PrSn2 (#65), (001)-oriented surface, top layer a half-occupied layer of Sn, then Pr2Sn
functional: r²SCAN
direction-averaged surface stress (tensile positive): 0.2 N/m

ZrIn2 (#141), (001)-oriented surface, top layer In, then Zr
functional: r²SCAN
direction-averaged surface stress (tensile positive): 2.3 N/m

vanadium diarsenide (VAs2) (#12), (10-1)-oriented surface, top layer As, then As and V
functional: r²SCAN
direction-averaged surface stress (tensile positive): 1.9 N/m

α-zirconium monosilicide (#62), (210)-oriented surface, top layer Si, then Zr
functional: r²SCAN
direction-averaged surface stress (tensile positive): 1.7 N/m

BaMg5Bi4 (#164), (10-12)-oriented surface, top layer Mg, then Mg and Bi
functional: r²SCAN+rVV10
direction-averaged surface stress (tensile positive): 0.4 N/m

Bi4Nb2O11 (#2), (010)-oriented surface, top layer BiO, then O
functional: r²SCAN
direction-averaged surface stress (tensile positive): 0.3 N/m

Co3Ga2Ge2 (#71), (101)-oriented surface, top layer Ge, then Co
functional: r²SCAN
direction-averaged surface stress (tensile positive): 3.0 N/m

Ca2Pd3GaSi4 (P-4m2), (112) surface, ending in PdSi over Ca2PdGaSi2
functional: r²SCAN
direction-averaged surface stress (tensile positive): 1.8 N/m

Ho2CF2 (P-3m1), (0001) surface, ending in F over Ho
functional: r²SCAN
remark: 4f levels left out
direction-averaged surface stress (tensile positive): 2.5 N/m

Y2Fe2B2C (C2/m), (20-1) surface, ending in B over Fe
functional: r²SCAN
direction-averaged surface stress (tensile positive): 0.5 N/m

Ca2InN (#63), (021)-oriented surface, top layer CaIn, then N
functional: r²SCAN
direction-averaged surface stress (tensile positive): 0.6 N/m

CuPt-ordered In2SbAs (R3m), (11-20) surface, ending in In2SbAs over In2SbAs
functional: r²SCAN+rVV10
direction-averaged surface stress (tensile positive): 0.6 N/m

NpAsS (#11), (001)-oriented surface, top layer S, then Np
functional: r²SCAN
direction-averaged surface stress (tensile positive): 2.4 N/m

LaCo2Ge2 (#139), (101)-oriented surface, top layer Ge, then Co
functional: r²SCAN
direction-averaged surface stress (tensile positive): 0.8 N/m

Ti3AlC4 (#221), (110)-oriented surface, top layer a half-occupied layer of Ti2C2, then TiAlC2
functional: r²SCAN
direction-averaged surface stress (tensile positive): 1.3 N/m

CuZnCr4Se8 (F-43m), (110) surface, ending in half a plane of Se over half a plane of Cr, half a plane of Se and CuZnCr2Se4
functional: r²SCAN
direction-averaged surface stress (tensile positive): 0.2 N/m

Ba2Rh2In3 (#12), (20-1)-oriented surface, top layer Ba, then In
functional: r²SCAN
direction-averaged surface stress (tensile positive): 1.3 N/m

D019 Ti3In (P63/mmc), (0001) surface, ending in Ti3In over Ti3In
functional: r²SCAN
direction-averaged surface stress (tensile positive): 1.4 N/m

Sc2Rh4InAl (#123), (001)-oriented surface, top layer a half-occupied layer of ScIn, then 2 Rh
functional: r²SCAN
direction-averaged surface stress (tensile positive): 2.9 N/m

AgSn2Sb3 (#9), (010)-oriented surface, top layer a half-occupied layer of Sn2Sb2, then AgSnSb2
functional: r²SCAN+rVV10
direction-averaged surface stress (tensile positive): 1.1 N/m

LaMgNiSn2 (#129), (001)-oriented surface, top layer a half-occupied layer of Mg, then Sn
functional: r²SCAN
direction-averaged surface stress (tensile positive): 0.6 N/m

Sr2InIrO6 double perovskite, (010)-oriented surface, top layer O, then O and SrO
functional: r²SCAN
direction-averaged surface stress (tensile positive): 0.0 N/m

PtB2S4O16 (#2), (-111)-oriented surface, top layer O, then BO
functional: r²SCAN+rVV10
direction-averaged surface stress (tensile positive): 0.1 N/m

SrPd2GaAl (P4/nmm), (100) surface, ending in SrPd2GaAl over SrPd2GaAl
functional: r²SCAN
direction-averaged surface stress (tensile positive): 0.7 N/m

hexagonal lutetium(III) hydride, (10-10)-oriented surface, top layer H, then LuH2
functional: r²SCAN
direction-averaged surface stress (tensile positive): 0.2 N/m

LaRu2RhB2 (#65), (010)-oriented surface, top layer a half-occupied layer of LaRh, then B
functional: r²SCAN
direction-averaged surface stress (tensile positive): 1.6 N/m

Ba2Cu(BO3)2 (#12), (100)-oriented surface, top layer Ba, then O
functional: r²SCAN
direction-averaged surface stress (tensile positive): 1.1 N/m

V2MoO8 (Cmm2), (150) surface, ending in half a plane of O over O
functional: r²SCAN+rVV10
direction-averaged surface stress (tensile positive): -0.4 N/m

LaMnN2 (#59), (100)-oriented surface, top layer LaMnN2, then LaMnN2
functional: r²SCAN
direction-averaged surface stress (tensile positive): 0.7 N/m

carbon dioxide (CO2) (#136), (001)-oriented surface, top layer a half-occupied layer of CO2, then CO2
functional: r²SCAN+rVV10
direction-averaged surface stress (tensile positive): 0.0 N/m

Ni3Sn4 (#12), (001)-oriented surface, top layer Ni, then Sn
functional: r²SCAN
direction-averaged surface stress (tensile positive): 1.0 N/m

hexagonal rhenium diboride, (10-10)-oriented surface, top layer ReB2, then ReB2
functional: r²SCAN
direction-averaged surface stress (tensile positive): -0.7 N/m